We ran r2SCAN on tetragonal CrIrPt2 (P4/mmm, #123) and found that its total magnetic moment per atom is 0.63 Bohr magnetons per atom.
We ran r2SCAN+rVV10 on Ir3Pt2P2 (P63/mmc) and found that its total magnetic moment per atom is 0.00 Bohr magnetons per atom.